Simulation summary

Task: estimate the r²SCAN result for the amorphous Al₂O₃/bixbyite In₂O₃(001) interface with one nearby In atom replaced by Fe (3.7 Å deep in bixbyite-phase In₂O₃, relative to interface 1) (remark: one site in one model; the same calculation in HSE06 missed its lab check).
Answer: ε(+1/0) above EV of bixbyite In₂O₃ 0.48 eV